Simulation summary

When L12 TaCo<sub>3</sub> is calculated with r2SCAN+rVV10, the density of states within about 0.4 eV of the Fermi level is 0.791 states/eV per atom.